With PBE0, we obtain for HfB2O5 (P21/c) a heat of formation of -2.94 eV atom⁻¹.

Calculations on the (110) Na2FeAlO4 surface (Pc) with r2SCAN+U (remark: may be polar) yield an E_surf of 1.22 J/m^2.

Calculations on Nd11Se8S8 (P-4) with r2SCAN yield a V/N of 25.1 Å³ per atom.

Calculations on SiOSe3 (P3_1) with HSE06 yield a calculated VBM–CBM gap of 2.72 eV.

With r2SCAN+rVV10, we obtain for MgHfPt2Sb2 (P-4m2) a bulk elastic modulus of 126 GPa.

With r2SCAN, we obtain for CsLaAu2As2 (P6_3/mmc) a total magnetic moment per atom of 0.00 μ_B/atom.

Calculations on Ni7Pt25 (R-3m) with r2SCAN (remark: the magnetic order is undecided) yield a max. atomic moment of 1.18 μ_B, a μ_0M_s of 0.32 T, a magnitude of the spin polarisation P at the Fermi energy of 15 % and an E(lowest non-FM order) − E(FM) of -1 meV per magnetic atom.

With derived from HSE06, and from the study of doping limits (r2SCAN+rVV10, against HSE06's band edges), we obtain for Cu2HgSnTe2S2 (C2) a width of the Fermi-level window between the doping limits of 0.37 eV.

Calculations on Sr2AlSbO6 (Fm-3m) with r2SCAN yield an energy relative to competing phases of -28 meV per atom.

With r2SCAN, we obtain for the (100) Rh3Pt4As8P6 surface (P2_1/c) (slab: large) a ΔE_NH3* (r2SCAN) of -1.01 eV.

Calculations on Hf3ZrC4 (R-3m) with r2SCAN yield a bulk elastic modulus of 242 GPa.

Calculations on Li5W7Si4N18 (P3m1) with r2SCAN (remark: the magnetic order is undecided) yield a total magnetic moment per atom of 0.04 μ_B/atom.

Calculations on Cr2GeO6 (Pmn2_1) with r2SCAN yield a modulus of rigidity of 131 GPa and a Young modulus of 335 GPa.

With r2SCAN+rVV10, we obtain for K2PbCdSe4 (I-42m) a heat of formation of -0.89 eV atom⁻¹.

Calculations on the (10-1) surface of Na2CuVSe4 (C2) with r2SCAN+rVV10 yield an E_surf of 0.28 J/m^2.

With the study of doping limits (r2SCAN, against HSE06's band edges), we obtain for Ba4AgTa3O12 (R-3) a p-type Fermi-level pinning energy above the valence-band maximum of 0.43 eV.

With r2SCAN, we obtain for the (100) surface of Co3InN (Pm-3m) an E_ads(H) from r2SCAN of -0.36 eV.

Calculations on InAsO4 (Pbcn) with HSE06 yield a calculated minimum direct band gap of 3.55 eV and a calculated band gap in the presence of spin-orbit coupling of 3.53 eV.

With r2SCAN+rVV10, we obtain for NiAs-type VP (P63/mmc) a bulk elastic modulus of 125 GPa.

Calculations on ZnIn6Al2SnN10 (P1) with r2SCAN yield a heat of formation of -0.36 eV atom⁻¹.

With r2SCAN, we obtain for Cs2LiLuCl6 (Fm-3m) an ion-clamped dielectric constant (r²SCAN) of 2.89.

With r2SCAN, we obtain for K11Zr24N36 (P-31m) a heat of formation of -1.54 eV atom⁻¹.

Calculations on the (0001) TlPa3O8 surface (R-3m) with r2SCAN+rVV10 yield an E_surf of 0.17 J/m^2.

Calculations on Co6GeSi (P4/mmm) with r2SCAN yield a modulus of rigidity of 93 GPa and a Young modulus of 244 GPa.

Calculations on KCu2AsS4 (P3_121) with HSE06 yield a heat of formation of -0.51 eV atom⁻¹.

Calculations on TiTa5C4 (C2/m) with r2SCAN yield a mass density of 13.15 g/cm3, an energy relative to competing phases of 77 meV per atom, an E_coh of 8.20 eV atom⁻¹ and a DOS at EF of 0.30 per eV per atom.

Calculations on GaIrO3 (R-3) with r2SCAN yield an ion-clamped dielectric constant (r²SCAN) of 6.35.

With r2SCAN+rVV10, we obtain for RaThO3 (Pm-3m) a heat of formation of -3.57 eV atom⁻¹.

Calculations on Pr2SiO4Te (Pbcm) with r2SCAN yield a bulk elastic modulus of 114 GPa.

With r2SCAN, we obtain for the (0001) Ta5Au4C3 surface (P3m1) (remark: on the second side of (0001), next to Au) a r2SCAN E_act for H2O_ads dissociation of 1.54 eV, a r²SCAN barrier height Eb for dissociative chemisorption of gaseous H2O of 1.26 eV, a dissociative chemisorption energy of H2O with fragments on neighbouring sites at the r²SCAN level of 0.72 eV and an energy of the H2O dissociation transition state with the r2SCAN functional of 1.26 eV.

With r2SCAN+rVV10, we obtain for the (10-12) surface of AlSiAs4Te3 (P-3) (remark: perhaps lowered by a distortion) an E_surf of 0.45 J/m^2.

Calculations on La2ZrO5 (Pnma) with r2SCAN yield a V/N of 16.5 Å³ per atom.